{"formula": "CoSi2", "sg": "Fm-3m", "case": "fluorite-type structure, under a constant hydrostatic tension of 2 GPa, in shear on (001) along [110], other stresses relaxed, stress and strain counted from the hydrostatic state", "xc": "RPBE", "remark": "not checked against measurements; in r2SCAN an instability sets in before the peak", "ideal shear strength (first maximum of the true stress) [GPa]": 21.9, "engineering shear strain at peak shear stress [%]": 35}
{"formula": "Ge", "sg": "Fd-3m", "case": "ordered alloy with Zn on 1 of 16 Ge sites, neutral Ge15Zn cell of symmetry F-43m, in shear on (111) along [11-2], other stresses relaxed", "xc": "DFT (PBEsol)", "remark": "not checked against measurements; earlier instabilities weren't tested", "ideal shear strength (first maximum of the true stress) [GPa]": 4.32, "engineering shear strain at peak shear stress [%]": 24.5, "relative change in theoretical shear strength compared with the undoped material [%]": -8.8}
{"formula": "NbN", "sg": "Fm-3m", "case": "shear plane (111), shear direction [-1-12], remaining stresses zero", "xc": "DFT (PBEsol)", "remark": "the same calculation in r2SCAN missed its lab check; in r2SCAN the structure is unstable, or nearly so, even before it's strained; earlier instabilities weren't tested", "ideal shear strength (first maximum of the true stress) [GPa]": 27.1}
{"formula": "Co", "sg": "P6_3/mmc", "case": "shear plane (11-22), shear direction [-1-123], remaining stresses zero", "xc": "RPBE", "remark": "the same calculation in PBEsol missed its lab check; the functionals may not fail in the same way", "ideal shear strength (first maximum of the true stress) [GPa]": 9.62}